Calculated properties

| Formula | Symmetry | System | Theory | Remark | Vertical optical ionization energy, hole to the valence band, initial charge state -1 [eV] |
|---|---|---|---|---|---|
| cubic Y₂O₃ | Ia3̄, cubic | Y vacancy defect, yttrium site having 6 oxygen neighbours, mean distance 2.28 Å, excess of spin-up over spin-down worth 0 μB at charge -1 and 1 μB at charge -2, charge -1 relaxed to a metastable form | DFT (r2SCAN) | one charge is never the lowest (negative U); a lower electronic state was found; the host also self-traps holes; such energies were too low in their lab check | 0.67 |